Formula	Symmetry	Theory	Result
Ba2CuSi2O7	C2/c	r2SCAN shifted to the HSE06 gap	refractive index at long wavelengths 1.68; electronic permittivity 2.84; refractive index at 589 nm 1.71; birefringence at long wavelengths 0.027; birefringence at 589 nm 0.036; Abbe number 45
Nb4Ni2In5	P2/m, monoclinic	r2SCAN	mean Bader basin volume (Nb) 16.6 Å³; mean Bader basin volume (Ni) 14.1 Å³; mean Bader basin volume (In) 21.3 Å³
Ca2Ga3Ge	Cm, monoclinic	r2SCAN	mean interband ε2 from 800 to 2500 nm 30
MgPdGa2	Cmcm, orthorhombic	r2SCAN	colour CIELAB (L*) 81; colour CIELAB (a*) 6; colour CIELAB (b*) 2; colour CIELAB (C*) 6
C6H12Ga4O18P6	P-1, triclinic	r2SCAN+rVV10	shear modulus 25.7 GPa; Young's modulus 63.9 GPa; Poisson ratio 0.24; density 2.83 g/cm³; hydrostatic bulk modulus 37.6 GPa; universal anisotropy index 1.0
Sc2ZnAl9	P4/mmm, tetragonal	r2SCAN	resistivity times mean free path along worst axis 21.0 ×10⁻¹⁶ Ω m²
BaLa3Cr3TiO12	Pmmm, orthorhombic	r2SCAN+U	volume 11.9 Å³ per atom
CsRbCO3	C2/c, monoclinic	r2SCAN	distance to the next valence band 0.00 eV